Computed values

Task: estimate the r2SCAN+rVV10 on rescaled r2SCAN geometries result for H bound to the Hf vacancy in hexagonal hafnium diboride [P6/mmm, hexagonal] (H in 1-fold B coordination) (remark: not checked against measurements).
Answer: binding energy of interstitial H to the vacancy (positive if they attract, without zero-point energy) 1.25 eV and binding energy of interstitial H to the vacancy (positive if they attract, with zero-point energy from r2SCAN) 1.29 eV